First-principles data

Q: What does r2SCAN give for an In atom (bonded to 5 O and 1 H; to 4 O without the defect; 1.86 Å from the defect) at interstitial H (charge -1; as H on metal; nearest metals Ga at 1.8 Å, In at 1.9 Å, In at 3.0 Å, In at 3.6 Å and In at 3.7 Å) in amorphous ternary oxide containing indium and gallium in a mole ratio of 1 to 1 (remark: such values missed their lab check, which had only other elements; a learned potential made the glass; usually not the lowest form at this charge; includes a lasting rearrangement of the glass)?
A: The QCC C_Q for In-115 is 306 MHz and the EFG tensor asymmetry is 0.21.

Task: estimate the HSE06 on r2SCAN geometries result for an In atom (bonded to 6 O; 3.68 Å from the defect) at an O vacancy holding one H (charge +1; as H on metal; the missing O was bonded to 1 In and 2 Zn; nearest metals Zn at 1.8 Å, Zn at 1.9 Å, In at 2.0 Å, In at 3.2 Å and In at 3.7 Å) in amorphous ternary oxide containing indium and zinc in a mole ratio of 5 to 1 (remark: such values missed their lab check, which had only other elements; a learned potential made the glass).
Answer: QCC C_Q for In-115 -243 MHz

Task: estimate the r2SCAN result for an In atom (bonded to 6 O at 2.12 to 2.50 Å) (the lower in coupling of 2 such) in a-InGaZnO (In:Ga:Zn = 10:1:1) (non-defective cell, melt-quench realization 6) (remark: such values missed their lab check, which had only other elements; a learned potential made the glass).
Answer: QCC C_Q for In-115 -245 MHz and EFG tensor asymmetry 0.83

Task: estimate the HSE06 on r2SCAN geometries result for an In atom (bonded to 5 O; to 6 O without the defect; 2.48 Å from the defect) at an O vacancy (charge +2; the missing O was bonded to 3 In; nearest metals In at 2.4 Å, In at 2.5 Å, Zn at 2.8 Å, In at 3.2 Å and In at 3.4 Å) in amorphous In-Zn oxide (In:Zn = 2:1) (remark: such values missed their lab check, which had only other elements; a learned potential made the glass).
Answer: QCC C_Q for In-115 -190 MHz

Task: estimate the LAK on r2SCAN geometries result for an In atom (bonded to 5 O; 2.66 Å from the defect) at an O vacancy with one H 4.4 Å away (charge +1; as H on metal; the missing O was bonded to 1 In and 2 Ga; the metals nearest to the vacant site are Ga at 2.1 Å, Ga at 2.5 Å, In at 2.7 Å, In at 3.1 Å and Ga at 3.2 Å) in amorphous ternary oxide containing indium and gallium in a mole ratio of 2 to 1 (remark: such values missed their lab check, which had only other elements; a learned potential made the glass).
Answer: QCC C_Q for In-115 187 MHz

Q: What does LAK on r2SCAN geometries give for an In atom (with a share of the trapped electrons; neighbours O at 2.17, 2.21 and 2.23 Å; nearest metal Zn at 2.85 Å; 1.56 Å from the defect) at an O vacancy holding one H (charge -1; as H on metal; the missing O was bonded to 1 In and 3 Zn; nearest metals In at 1.6 Å, Zn at 2.0 Å, Zn at 2.0 Å, Zn at 2.2 Å and Zn at 3.1 Å) in amorphous In-Ga-Zn oxide (In:Ga:Zn = 2:1:3) (remark: such values missed their lab check, which had only other elements; a learned potential made the glass; it may ionize in a larger cell; metals trap two of the electrons, and in HSE06 such forms are almost never as stable as charge +1)?
A: The QCC C_Q for In-115 is -240 MHz and the EFG tensor asymmetry is 0.63.